First-principles data

We ran TPSS on CsRbHCl in R3m and found that its calculated lowest direct bandgap is 4.012 eV.
When Sn$_4$PbS$_2$Se$_3$ in Imm2 (at 3 GPa) is calculated with LDA, the V/N is 24 Å^3/atom.
We ran HSE06 on Ag$_4$TiTeS$_3$ in Cm and found that its calculated band gap E$_g$ is 2.0 eV.
When Mg$_3$Sc$_3$Rh$_2$ in P$\bar{6}$2m is calculated with LDA, the calculated band gap E$_g$ is 0.0 eV.
We ran rev-vdW-DF2 on Nb$_3$W$_3$Ge$_2$Si in P$\bar{6}$2m (remark: doubtful: it includes the strain energy of another functional's geometry) and found that its ΔE$_f$ is -0.3 eV per atom.
When Sr2Nb2O7 in Cmc21 is calculated with r2SCAN, the frequency of the lowest Γ-point optical mode (negative values denote imaginary frequencies) is 49.10 cm-1.
When LaIrSn3 in I4mm is calculated with vdW-DF-cx, the V/N is 25 Å^3/atom.
We ran PBEsol on Y$_3$AlO in Pm$\bar{3}$m and found that its electronic density of states near the Fermi level (within about 0.2 eV) is 0.553 states/eV per atom, its Hill-averaged shear modulus G$_H$ is 56.15 GPa, its Young's modulus E in the Hill approximation is 139.8 GPa, its elastic modulus C$_{11}$ is 169.7 GPa, its elastic modulus C$_{12}$ is 52.37 GPa and its elastic modulus C$_{44}$ is 54.53 GPa.
We ran HSE06 on Nb$_4$CN in Cmmm (on the lattice of Hf4CN) and found that its electronic density of states near the Fermi level (within about 0.2 eV) is 0.614 states/eV per atom.
We ran r2SCAN on Mg$_4$Au$_4$GaSn$_3$ in P$\bar{4}$3m and found that its ΔE$_f$ is -0.5 eV per atom.
We ran HSE06 on Ba2AlNbO6 in Fm-3m (+2.4% uniaxial strain along [111], other dimensions held) and found that its calculated band gap E$_g$ is 4.4 eV.
We ran r2SCAN on CuZn$_3$Te$_4$ in P$\bar{4}$3m (remark: without LO-TO splitting) and found that its highest phonon wavenumber at q = 0 (without LO–TO splitting) is 180 cm-1.
When CdCN$_2$ (cadmium carbodiimide) in R$\bar{3}$m is calculated with PBEsol (remark: without LO-TO splitting), the highest phonon wavenumber at q = 0 (without LO–TO splitting) is 2017 cm-1.
When NiSiP in F$\bar{4}$3m is calculated with PBEsol, the frequency of the lowest Γ-point optical mode (negative values denote imaginary frequencies) is 230.0 cm-1.
We ran r2SCAN on Ag2GaAlSe4 in I-4 and found that its V/N is 25 Å^3/atom.
When TiSn3S3Se5 in P3m1 (+0.8% uniaxial strain along [1-100]) is calculated with rVV10, the strain averaged over the two transverse directions is -0.190 %.